DFT results

4H-silicon carbide, B-N pair (B_Si–N_C), 4H structure, charge state 0, at the silicon site coordinated by 4 C at 1.89 to 1.90 Å and the carbon site coordinated by 4 Si at 1.88 to 1.90 Å
functional: r2SCAN
⟨q_Bader⟩ over 3 C atoms at 2.2 Å from the defect centre: -2.62 e
⟨q_Bader⟩ over 3 Si atoms at 2.4 Å from the defect centre: 2.81 e
⟨q_Bader⟩ over 2 Si atoms at 3.1 Å from the defect centre: 2.71 e
⟨q_Bader⟩ over 4 C atoms at 3.2 Å from the defect centre: -2.72 e
⟨q_Bader⟩ over 3 Si atoms at 3.8 Å from the defect centre: 2.73 e
⟨q_Bader⟩ over 3 C atoms at 4.0 Å from the defect centre: -2.74 e